At the PBEsol level, Ba2AlGa3O8 [P1] shows an incompressibility of 76 GPa.
According to PET-OMat-S (machine-learned potential), RhSi2 [Fm-3m] has an incompressibility of 158 GPa.
At the HSE06 level, Ca10MgCd [I4/mmm] shows an incompressibility of 19 GPa.
According to MACE-MPA-0 (machine-learned potential), Pd₂La₂O₃N [Fmmm, orthorhombic] has an incompressibility of 135 GPa.
At the PBEsol level, Sc2S2O6ClF [Pm] shows an incompressibility of 50 GPa.
At the Stillinger-Weber (force field) level, ZnCd3SSeTe2 [Cm] shows an incompressibility of 54 GPa.
According to MACE-MPA-0 (machine-learned potential), the titanium molybdenum antimonide Ti₂MoSb [P4/mmm, tetragonal] has an incompressibility of 127 GPa.
According to PBEsol, AcTlSe2 [R-3m] has an incompressibility of 38 GPa.
At the PET-OMat-S (machine-learned potential) level, the barium cadmium copper phosphide BaCdCu₂P₂ [P3̄m1, trigonal] shows an incompressibility of 69 GPa.
At the MACE-MPA-0 (machine-learned potential) level, intermetallic TaNb [Fd3̄m, cubic] shows an incompressibility of 174 GPa.
According to PET-MAD-S 1.6+D3(BJ) (machine-learned potential), InGa4SbP4 [Cm] has an incompressibility of 71 GPa.
At the SevenNet-l3i5 (machine-learned potential) level, Ag2HgSnSe4 [I-42m] shows an incompressibility of 42 GPa.
At the PBEsol level, the copper indium aluminum sulfide Cu₂InAlS₄ [I4̄2m, tetragonal] shows an incompressibility of 84 GPa.
At the Stillinger-Weber (force field) level, CdHg2Zn2S5 [R3m] shows an incompressibility of 81 GPa.
At the PBEsol level, intermetallic CaHfIr [P4/nmm, tetragonal] shows an incompressibility of 75 GPa.
According to PBEsol, PbBePAs [I2₁2₁2₁, orthorhombic] has an incompressibility of 65 GPa.
According to MACE-MPA-0 (machine-learned potential), Hf4NiZn [Cmmm] has an incompressibility of 112 GPa.
According to MACE-MPA-0+D3(BJ) (machine-learned potential), the tin gold iodide Sn₂AuI₇ [P1̄, triclinic] has an incompressibility of 14 GPa.
According to PBEsol, B33 NiHf has an incompressibility of 165 GPa.
At the LDA level, intermetallic TaWCr₂ [Fm3̄m, cubic] shows an incompressibility of 285 GPa.
At the optB88-vdW level, GaAgP₂S₆ [C2, monoclinic] shows an incompressibility of 34 GPa.
At the PBEsol level, LaRu2SiAs [I4mm] shows an incompressibility of 140 GPa.
At the rVV10 level, Sn₃SSe₃Te₂ [P3m1, trigonal] shows an incompressibility of 31 GPa.
According to PBEsol, Zn₃Te₂Se [Immm, orthorhombic] has an incompressibility of 68 GPa.
According to MACE-MPA-0 (machine-learned potential), the titanium tantalum carbide Ti₃TaC₂ [R3̄m, rhombohedral] has an incompressibility of 161 GPa.
According to B3LYP, AlGa3Te6 [P1] has an incompressibility of 20 GPa.
At the PET-OMat-S (machine-learned potential) level, AlInCu₂Ni₂Ti₂ [P4̄m2, tetragonal] shows an incompressibility of 138 GPa.
At the PBEsol level, intermetallic MgPd₄Zn₂Ga [P4/mmm, tetragonal] shows an incompressibility of 147 GPa.
According to PBEsol, intermetallic HfAg₂Zn [Fm3̄m, cubic] has an incompressibility of 131 GPa.
According to PET-MAD-S 1.6 (machine-learned potential), the magnesium gold arsenide MgAuAs [P6₃mc, hexagonal] has an incompressibility of 77 GPa.
At the PBEsol level, MgP₄O₈ [P1̄, triclinic] shows an incompressibility of 32 GPa.
At the HISS level, La₂AsTe [P4/mmm, tetragonal] shows an incompressibility of 68 GPa.